{"compound": "Ba7SrPb2Te10", "space_group": "Amm2, no. 38", "method": "HSE06", "remark": "doubtful: the cell and its end members may not have kept one structure", "energy of mixing from Sr4PbTe5 and Ba4PbTe5 in the I4/mmm structure [meV/atom]": 5.897}